Relaxed structures from a DFT study of Th substituting for Ir at the Σ9 (221)[1-10] symmetric tilt grain boundary in fcc Ir; one Th atom per 0.45 nm² of boundary, pulled along its normal at 0 K with the lateral lattice held, 76-site bicrystal 5.4 Å across at its narrowest with boundaries 13 Å apart

They can include metastable forms, forms that only their symmetry keeps from distorting, and reference structures, such as a clean host or a free molecule. Many lattices were held, and may come from another functional. Learned potentials proposed many of the starting structures, and made any amorphous part.

A periodic cell (76 Ir atoms), relaxed in RPBE with the lattice held, which leaves a tensile stress of 0.0 GPa along z:
76
Lattice="5.4985 0 0 2.7493 8.2478 0 0 0 25.2374" pbc="T T T"
Ir 4.808 6.236 0.554
Ir 7.557 6.236 0.554
Ir 0.684 0.195 1.179
Ir 3.433 0.195 1.179
Ir 2.06 2.56 1.738
Ir 4.809 2.561 1.738
Ir 3.433 4.806 2.434
Ir 6.182 4.806 2.434
Ir 4.807 7.096 3.093
Ir 7.556 7.096 3.093
Ir 0.685 1.152 3.715
Ir 3.434 1.152 3.715
Ir 2.059 3.432 4.357
Ir 4.808 3.432 4.357
Ir 3.434 5.724 5.031
Ir 6.183 5.724 5.031
Ir 4.808 8.038 5.666
Ir 7.558 8.038 5.666
Ir 3.434 2.059 6.31
Ir 6.183 2.059 6.309
Ir 2.059 4.329 6.953
Ir 4.808 4.329 6.954
Ir 3.433 6.642 7.588
Ir 6.183 6.642 7.588
Ir 2.059 0.687 8.262
Ir 4.808 0.687 8.262
Ir 3.433 2.966 8.905
Ir 6.182 2.966 8.904
Ir 2.06 5.27 9.526
Ir 4.809 5.27 9.526
Ir 3.434 7.56 10.185
Ir 6.183 7.56 10.185
Ir 2.058 1.557 10.882
Ir 4.807 1.557 10.882
Ir 3.434 3.924 11.441
Ir 6.183 3.923 11.44
Ir 2.059 6.131 12.065
Ir 4.808 6.131 12.065
Ir 0.684 2.009 13.173
Ir 3.433 2.008 13.173
Ir 4.808 8.048 13.796
Ir 7.557 8.049 13.796
Ir 3.432 5.683 14.356
Ir 6.181 5.683 14.357
Ir 2.059 3.437 15.053
Ir 4.808 3.437 15.053
Ir 0.685 1.146 15.711
Ir 3.434 1.146 15.711
Ir 4.807 7.091 16.334
Ir 7.557 7.091 16.333
Ir 3.433 4.812 16.976
Ir 6.182 4.811 16.976
Ir 2.058 2.518 17.65
Ir 4.808 2.518 17.65
Ir 0.684 0.205 18.285
Ir 3.433 0.205 18.285
Ir 4.808 6.183 18.928
Ir 7.557 6.183 18.928
Ir 3.433 3.914 19.572
Ir 6.182 3.914 19.572
Ir 2.059 1.601 20.207
Ir 4.808 1.601 20.207
Ir 3.433 7.555 20.881
Ir 6.182 7.555 20.881
Ir 2.059 5.276 21.523
Ir 4.808 5.276 21.523
Ir 3.432 2.972 22.145
Ir 6.181 2.972 22.146
Ir 2.058 0.681 22.804
Ir 4.808 0.681 22.804
Ir 3.434 6.684 23.5
Ir 6.184 6.683 23.499
Ir 2.058 4.319 24.06
Ir 4.808 4.318 24.06
Ir 3.433 2.111 24.684
Ir 6.183 2.111 24.684

A periodic cell (76 Ir atoms), relaxed in RPBE with the lattice held, which leaves a tensile stress of 13.6 GPa along z:
76
Lattice="5.4985 0 0 2.7493 8.2478 0 0 0 25.9945" pbc="T T T"
Ir 4.806 6.216 0.576
Ir 7.555 6.216 0.575
Ir 0.683 0.198 1.267
Ir 3.432 0.198 1.267
Ir 2.058 2.544 1.806
Ir 4.807 2.544 1.806
Ir 3.431 4.802 2.536
Ir 6.181 4.802 2.536
Ir 4.805 7.091 3.197
Ir 7.555 7.091 3.197
Ir 3.432 1.15 3.848
Ir 0.683 1.15 3.848
Ir 2.057 3.431 4.501
Ir 4.807 3.431 4.501
Ir 3.432 5.724 5.19
Ir 6.181 5.724 5.19
Ir 4.806 8.034 5.837
Ir 7.555 8.034 5.837
Ir 3.432 2.06 6.499
Ir 6.181 2.06 6.499
Ir 2.057 4.333 7.16
Ir 4.807 4.333 7.16
Ir 3.431 6.643 7.807
Ir 6.18 6.643 7.807
Ir 2.057 0.689 8.496
Ir 4.806 0.689 8.496
Ir 3.431 2.969 9.149
Ir 6.18 2.969 9.149
Ir 2.058 5.276 9.8
Ir 4.807 5.276 9.8
Ir 3.432 7.565 10.461
Ir 6.181 7.565 10.461
Ir 2.056 1.575 11.19
Ir 4.805 1.575 11.191
Ir 3.431 3.921 11.731
Ir 6.181 3.921 11.731
Ir 2.057 6.151 12.421
Ir 4.807 6.151 12.421
Ir 0.683 2.026 13.573
Ir 3.432 2.026 13.573
Ir 4.806 8.044 14.264
Ir 7.555 8.044 14.264
Ir 3.431 5.698 14.803
Ir 6.18 5.698 14.804
Ir 2.057 3.44 15.533
Ir 4.806 3.44 15.533
Ir 0.683 1.151 16.195
Ir 3.432 1.151 16.195
Ir 4.805 7.092 16.845
Ir 7.555 7.092 16.845
Ir 3.431 4.812 17.499
Ir 6.18 4.812 17.499
Ir 2.057 2.518 18.188
Ir 4.806 2.518 18.188
Ir 0.683 0.208 18.834
Ir 3.432 0.208 18.834
Ir 4.806 6.183 19.496
Ir 7.556 6.183 19.496
Ir 3.431 3.909 20.158
Ir 6.18 3.909 20.157
Ir 2.058 1.599 20.804
Ir 4.807 1.599 20.804
Ir 3.432 7.554 21.493
Ir 6.181 7.554 21.493
Ir 2.058 5.273 22.146
Ir 4.807 5.273 22.147
Ir 3.431 2.967 22.797
Ir 6.18 2.967 22.797
Ir 2.057 0.678 23.458
Ir 4.806 0.678 23.458
Ir 3.432 6.667 24.188
Ir 6.182 6.667 24.188
Ir 2.057 4.321 24.728
Ir 4.806 4.322 24.728
Ir 3.431 2.091 25.419
Ir 6.18 2.091 25.419

A periodic cell (76 Ir atoms), relaxed in RPBE with the lattice held, which leaves a tensile stress of 23.8 GPa along z:
76
Lattice="5.4985 0 0 2.7493 8.2478 0 0 0 26.7517" pbc="T T T"
Ir 4.808 6.186 0.598
Ir 7.557 6.186 0.598
Ir 0.685 0.187 1.352
Ir 3.434 0.186 1.352
Ir 2.06 2.519 1.879
Ir 4.81 2.519 1.878
Ir 3.434 4.789 2.636
Ir 6.183 4.789 2.636
Ir 4.808 7.08 3.303
Ir 7.557 7.08 3.302
Ir 0.686 1.141 3.979
Ir 3.435 1.141 3.979
Ir 2.059 3.425 4.645
Ir 4.809 3.425 4.645
Ir 3.434 5.718 5.348
Ir 6.183 5.718 5.349
Ir 4.808 8.028 6.005
Ir 7.557 8.028 6.005
Ir 3.433 2.058 6.685
Ir 6.183 2.058 6.685
Ir 2.059 4.336 7.366
Ir 4.808 4.336 7.366
Ir 3.433 6.646 8.022
Ir 6.182 6.646 8.022
Ir 2.058 0.691 8.727
Ir 4.807 0.691 8.726
Ir 3.432 2.975 9.391
Ir 6.181 2.975 9.392
Ir 2.059 5.283 10.068
Ir 4.808 5.283 10.068
Ir 3.433 7.574 10.735
Ir 6.182 7.574 10.735
Ir 2.057 1.597 11.49
Ir 4.806 1.597 11.491
Ir 3.432 3.929 12.019
Ir 6.182 3.929 12.019
Ir 2.059 6.178 12.773
Ir 4.808 6.178 12.773
Ir 0.685 2.053 13.974
Ir 3.434 2.053 13.973
Ir 4.807 8.053 14.727
Ir 7.556 8.053 14.728
Ir 6.181 5.719 15.25
Ir 3.432 5.722 15.26
Ir 2.058 3.45 16.011
Ir 4.808 3.45 16.011
Ir 0.684 1.159 16.679
Ir 3.434 1.159 16.679
Ir 4.807 7.099 17.355
Ir 7.556 7.099 17.355
Ir 3.433 4.815 18.019
Ir 6.182 4.814 18.021
Ir 2.058 2.522 18.725
Ir 4.807 2.521 18.725
Ir 0.685 0.211 19.38
Ir 3.434 0.211 19.381
Ir 4.808 6.181 20.061
Ir 7.557 6.181 20.061
Ir 3.433 3.904 20.742
Ir 6.182 3.904 20.742
Ir 2.06 1.594 21.397
Ir 4.809 1.594 21.398
Ir 3.434 7.548 22.103
Ir 6.184 7.548 22.101
Ir 2.06 5.264 22.767
Ir 4.809 5.264 22.768
Ir 3.433 2.956 23.444
Ir 6.183 2.956 23.443
Ir 2.06 0.665 24.11
Ir 4.809 0.665 24.111
Ir 3.435 6.642 24.866
Ir 6.184 6.643 24.871
Ir 2.06 4.31 25.395
Ir 4.809 4.31 25.395
Ir 3.433 2.062 26.148
Ir 6.182 2.062 26.149

A periodic cell (76 Ir atoms), relaxed in RPBE with the lattice held, which leaves a tensile stress of 28.7 GPa along z:
76
Lattice="5.4985 0 0 2.7493 8.2478 0 0 0 27.5088" pbc="T T T"
Ir 2.059 6.161 0.648
Ir 4.819 6.15 0.708
Ir 0.683 0.196 1.44
Ir 3.433 0.194 1.426
Ir 4.8 2.549 1.697
Ir 2.047 2.487 2.06
Ir 3.44 4.759 2.757
Ir 6.172 4.761 2.756
Ir 4.805 7.075 3.392
Ir 7.556 7.069 3.387
Ir 0.679 1.119 4.139
Ir 3.435 1.122 4.129
Ir 2.055 3.412 4.767
Ir 4.81 3.415 4.841
Ir 3.431 5.723 5.475
Ir 6.183 5.722 5.496
Ir 4.806 8.015 6.176
Ir 7.555 8.023 6.167
Ir 0.684 2.049 6.863
Ir 3.431 2.05 6.865
Ir 2.058 4.346 7.531
Ir 4.808 4.343 7.542
Ir 3.433 6.645 8.202
Ir 6.18 6.646 8.201
Ir 2.056 0.672 8.974
Ir 4.806 0.673 8.955
Ir 3.43 2.992 9.567
Ir 6.183 2.992 9.573
Ir 2.058 5.274 10.316
Ir 4.806 5.274 10.302
Ir 3.431 7.559 11.015
Ir 6.182 7.559 11.02
Ir 2.058 1.663 11.603
Ir 4.804 1.662 11.605
Ir 3.432 3.924 12.341
Ir 6.181 3.921 12.342
Ir 7.558 6.245 13.05
Ir 4.81 6.24 13.053
Ir 3.435 2.123 14.45
Ir 6.183 2.129 14.454
Ir 4.807 8.054 15.163
Ir 7.556 8.053 15.162
Ir 3.432 5.79 15.888
Ir 6.179 5.79 15.884
Ir 2.057 3.441 16.483
Ir 4.808 3.441 16.482
Ir 0.684 1.155 17.185
Ir 3.432 1.155 17.197
Ir 4.804 7.12 17.928
Ir 7.558 7.119 17.923
Ir 3.431 4.801 18.524
Ir 6.181 4.802 18.543
Ir 2.058 2.525 19.298
Ir 4.806 2.526 19.297
Ir 0.683 0.225 19.966
Ir 3.433 0.221 19.956
Ir 2.059 6.177 20.635
Ir 4.806 6.178 20.633
Ir 3.432 3.895 21.322
Ir 6.18 3.902 21.332
Ir 2.057 1.602 22.02
Ir 4.808 1.6 22.001
Ir 3.43 7.539 22.733
Ir 6.184 7.542 22.657
Ir 2.054 5.246 23.357
Ir 4.81 5.249 23.371
Ir 6.181 2.948 24.109
Ir 3.43 2.954 24.105
Ir 2.065 0.638 24.742
Ir 4.798 0.64 24.745
Ir 3.42 6.613 25.437
Ir 6.174 6.675 25.804
Ir 2.057 4.322 26.058
Ir 4.807 4.319 26.071
Ir 3.444 2.028 26.79
Ir 0.684 2.04 26.85
